First-principles data

AM05 run on RuCd2C6N6 (P-31m), As substituting for N, 5.56% As finished: computed width of the largest electronic gap close to EF = 2.084 eV, computed E_gap (HOMO-LUMO) = 2.084 eV
HSE run on Pd₈Si₂P (C2/m, no. 12), (1 1 0) surface, 11.6 Å thick film (remark: doubtful: it includes the strain energy of another functional's geometry) finished: surface energy γ = 1.49 J/m^2